Calculated properties

We ran ωB97M-V//ωB97X-D3(BJ) on the gas-phase dissociative ionization e⁻ + Co(vtms)(CO)(NO) → Co(vtms)(CO) + NO⁺ + 2 e⁻ (vtms: vinyltrimethylsilane) (remark: not checked against measurements; spin-contaminated) and found that its thermodynamic energy threshold E_thr at 0 K is 11.07 eV.
When the gas-phase dissociative electron attachment e⁻ + AlF3(thf) → AlF2(thf) + F⁻ (thf: tetrahydrofuran) is calculated with CCSD(T)//ωB97X-D3(BJ) (remark: not checked against measurements), the thermodynamic energy threshold E_thr at 0 K is 3.88 eV.